Computed values

rocksalt NaBr [Fm-3m] | GGA-PBE | total (electronic + ionic) dielectric constant: 7.2; vs measured: static permittivity = 6.11 (NaCl structure, 200 K)
GeSiO4 [C2221], +2% [001] uniaxial strain | GGA-PBEsol | total (electronic + ionic) dielectric constant: 4.8
GeSi2O6 [C2] | GGA-PBEsol | total (electronic + ionic) dielectric constant: 5.2
MgCdSe2 [R3m], biaxial ε_∥ = +1%, (10-10) plane | GGA-PBE (remark: doubtful) | total (electronic + ionic) dielectric constant: 9.2